compound; method; remark; result
Br on Se's site in free-standing monolayer GaSe; r2SCAN+rVV10; "a lower bound, as the guest's own compounds aren't counted; not checked against measurements"; "formation energy when neutral (Ga-rich, with Br from solid Br) 0.19 eV; formation energy when neutral (Se-rich, with Br from solid Br) 1.45 eV"
monolayer penta-PdS2 (free-standing) containing Ni_Pd; rev-vdW-DF2; "a lower bound, as the guest's own compounds aren't counted; not checked against measurements"; "formation energy when neutral (S-rich, with Ni from fcc Ni) -0.51 eV; formation energy when neutral (Pd-rich, with Ni from fcc Ni) 0.07 eV"
W-site Sn in free-standing 2H-WS2 single layer; rev-vdW-DF2; not checked against measurements; formation energy when neutral (from α-Sn and bcc W) 5.38 eV
free-standing 1T-SnS2 ML with CH in place of one S atom; rev-vdW-DF2; "a lower bound, as the guest's own compounds aren't counted; not checked against measurements"; "formation energy when neutral (Sn-rich, with C from graphite and H from H2 gas) 2.73 eV; formation energy when neutral (S-rich, with C from graphite and H from H2 gas) 3.28 eV"
Zr-substitutional Re in freestanding ML 1T-ZrSe2; HSE06; "a hybrid suits the metal reservoir poorly; a lower bound, as the guest's own compounds aren't counted; not checked against measurements"; "formation energy when neutral (Zr-rich, with Re from hcp Re) 4.50 eV; formation energy when neutral (Se-rich, with Re from hcp Re) -0.21 eV"
Mo-site Sc in free-standing 2H-MoS2 single layer; r2SCAN+rVV10; "a lower bound, as the guest's own compounds aren't counted; not checked against measurements"; "formation energy when neutral (Mo-rich, with Sc from hcp Sc) 0.33 eV; formation energy when neutral (S-rich, with Sc from hcp Sc) -2.45 eV"
CH on N's site in free-standing monolayer h-BN; r2SCAN+rVV10; "a lower bound, as the guest's own compounds aren't counted; not checked against measurements"; "formation energy when neutral (B-rich, with C from graphite and H from H2 gas) 0.13 eV; formation energy when neutral (N-rich, with C from graphite and H from H2 gas) 2.82 eV"
O on Bi's site in free-standing monolayer BiOCl; HSE06; not checked against measurements; formation energy when neutral (from O2 gas and solid Bi) 6.36 eV
As on Se's site in free-standing monolayer 1T-PtSe2; rev-vdW-DF2; not checked against measurements; formation energy when neutral (from solid As and solid Se) 0.96 eV
an adatom of W on the Se face on free-standing monolayer WSSe (Janus 2H); rev-vdW-DF2; "the same atoms are lower as another defect; not checked against measurements"; formation energy when neutral (from bcc W) 7.50 eV
intralayer interstitial B in free-standing monolayer WSe2 (2H phase); rev-vdW-DF2; "the same atoms are lower as another defect; not checked against measurements"; formation energy when neutral (from α-B) 2.91 eV
Zn on Sn's site in free-standing monolayer SnO; HSE06; "a lower bound, as the guest's own compounds aren't counted; not checked against measurements"; "formation energy when neutral (Sn-rich, with Zn from hcp Zn) 0.05 eV; formation energy when neutral (O-rich, with Zn from hcp Zn) -2.30 eV"
Si on Te's site in free-standing monolayer 2H-MoTe2; r2SCAN+rVV10; not checked against measurements; formation energy when neutral (from diamond-structure Si and solid Te) 1.58 eV
W substitution at Mo paired with a neighbouring H adatom, free-standing 2D 2H-MoSe2; rev-vdW-DF2; "the same atoms are lower as another defect; a lower bound, as the guest's own compounds aren't counted; not checked against measurements"; "formation energy when neutral (Mo-rich, with W from bcc W and H from H2 gas) 2.12 eV; formation energy when neutral (Se-rich, with W from bcc W and H from H2 gas) 0.27 eV"
Ge_Ga defect in a free-standing GaS monolayer; HSE06; not checked against measurements; formation energy when neutral (from diamond-structure Ge and solid Ga) 2.26 eV
Sn-substitutional Zn in freestanding ML 1T-SnSe2; rev-vdW-DF2; not checked against measurements; formation energy when neutral (from hcp Zn and α-Sn) 0.86 eV
Zr-substitutional Cu in freestanding ML 1T-ZrS2; rev-vdW-DF2; not checked against measurements; formation energy when neutral (from fcc Cu and hcp Zr) 6.34 eV
OH on Se's site in free-standing monolayer PdSe2 (pentagonal); r2SCAN+rVV10; not checked against measurements; formation energy when neutral (from O2 gas, H2 gas and solid Se) -0.48 eV
O on Te's site in free-standing monolayer GaTe; rev-vdW-DF2; not checked against measurements; formation energy when neutral (from O2 gas and solid Te) -1.57 eV
NH on Se's site in free-standing monolayer InSe; rev-vdW-DF2; "a lower bound, as the guest's own compounds aren't counted; not checked against measurements"; "formation energy when neutral (In-rich, with N from N2 gas and H from H2 gas) -0.20 eV; formation energy when neutral (Se-rich, with N from N2 gas and H from H2 gas) 0.69 eV"
vanadium on Hf's site beside a vacancy of S in free-standing monolayer 1T-HfS2; r2SCAN+rVV10; "a lower bound, as the guest's own compounds aren't counted; not checked against measurements"; "formation energy when neutral (Hf-rich, with V from bcc V) 2.27 eV; formation energy when neutral (S-rich, with V from bcc V) -0.33 eV"